## Bi3SbS4Te2 in Cm
rVV10 results
remark: doubtful: the cell and its end members may not have kept one structure
ΔH_mix relative to Bi2S2Te (R3m) and Sb2S2Te (R3m): -7.037 meV per atom